DFT results

rhombohedral GeI3Rb (No. 160) by DFT (PBEsol) => harmonic mean of the directional hole effective masses 0.037 m_0, G_VRH 9.53 GPa, Young's modulus (Voigt–Reuss–Hill average) 23.90 GPa, c11 33.11 GPa, c12 10.09 GPa
Cl6Cs2InLi (No. 166), +1.6% biaxial strain in the (0001) plane by r2SCAN meta-GGA => harmonic mean of the directional hole effective masses 1.819 m_0, strain energy 1.509 meV per atom, average in-plane stress (tensile positive) 0.614 GPa
Cd6SeTe5 (No. 8) by PBE+D3 => harmonic mean of the directional hole effective masses 0.149 m_0
O10Ta3V (No. 6), at 2 GPa by DFT (PBEsol) => harmonic mean of the directional hole effective masses 1.853 m_0
La5O9Y (No. 146), +3.6% biaxial strain in the (0001) plane, other dimensions held by DFT (PBE) => harmonic mean of the directional hole effective masses 2.215 m_0, strain energy 34.42 meV per atom, average in-plane stress (tensile positive) 8.055 GPa
GeO3Zr (No. 87), at 1 GPa by DFT-LDA (remark: doubtful) => harmonic mean of the directional hole effective masses 1.679 m_0
ordered WS1.5Se0.5 (No. 8) by GFN1-xTB (tight binding) => harmonic mean of the directional hole effective masses 0.635 m_0
K2GeF6 (P-3m1), -1.5% uniaxial strain along [0001] by DFT-LDA (remark: doubtful) => harmonic mean of the directional hole effective masses 4.574 m_0
ordered Sn0.5Si0.5C (No. 156) by DFT (PBEsol) => harmonic mean of the directional hole effective masses 0.465 m_0, G_VRH 115.8 GPa, Young's modulus (Voigt–Reuss–Hill average) 283.0 GPa, c11 332.1 GPa, c12 96.28 GPa
NaSbTe2 (No. 166) by GLLB-SC => harmonic mean of the directional hole effective masses 0.539 m_0
MgCdZn2S4 (P3m1) by r2SCAN meta-GGA => harmonic mean of the directional hole effective masses 0.592 m_0
GaIn3SSe3 (No. 156), -1.5% biaxial strain in the (0001) plane by PBE+D3 => harmonic mean of the directional hole effective masses 0.218 m_0
In2S3Sb2Te3 (No. 8) by DFT-LDA (remark: doubtful) => harmonic mean of the directional hole effective masses 0.447 m_0
Al5AsNP3 (No. 44) by AM05 (remark: doubtful) => harmonic mean of the directional hole effective masses 0.341 m_0
MgO6Sr2Te (No. 225), on the lattice of MgBa2TeO6 by r2SCAN meta-GGA (remark: doubtful) => harmonic mean of the directional hole effective masses 1.224 m_0
Cd2MgS3 (P3m1), +1.2% biaxial strain in the (0001) plane by DFT (PBEsol) => harmonic mean of the directional hole effective masses 0.394 m_0, strain energy 2.112 meV per atom, average in-plane stress (tensile positive) 1.207 GPa